At the r2SCAN+U+rVV10 level, rhombohedral strontium titanate (SrTiO3) [R-3] shows a magnetic moment of 0.0 μB per atom.
At the r2SCAN+rVV10 level, monoclinic ReCuNaCl6 [P21] shows a largest atomic moment of 1.73 μB, a magnetisation of 0.00 T and a lead of parallel spins over the best other order of -13 meV per magnetic atom.
At the r2SCAN+rVV10 level, tetragonal Al4La14Ba2O5Te2 [I4/mmm] shows a bulk modulus of 64 GPa.
At the r²SCAN level, the (201) surface of orthorhombic Al2Cu3Ba [Cmmm] shows a work function of 3.0 eV.